DFT results

According to DFT (PBEsol), Rb2TlInBr4 (space group P2/m) has a bulk modulus of 17 GPa.
At the hybrid DFT (HSE06) level, SrZrCo2 (space group P4/mmm) (on the lattice of CaZrCo2) shows a calculated band gap of 0.00 eV.